DFT results

| compound | space group | case | functional | remark | Ru-rich equilibrium activation enthalpy of diffusion via V_Ru, with its most stable site as the zero of energy [eV] | Ru-rich equilibrium activation enthalpy of diffusion via V_Al, with its most stable site as the zero of energy [eV] | Al-rich equilibrium activation enthalpy of diffusion via V_Ru, with its most stable site as the zero of energy [eV] | Al-rich equilibrium activation enthalpy of diffusion via V_Al, with its most stable site as the zero of energy [eV] |
|---|---|---|---|---|---|---|---|---|
| RuAl | Pm-3m | dissolved Ta, rich limits set by the pure elements or spontaneous vacancies, ignoring other compounds | RPBE on r2SCAN geometries | the same calculation in r2SCAN missed its lab check; this route is in doubt | 5.85 | 6.07 | 2.26 | 7.56 |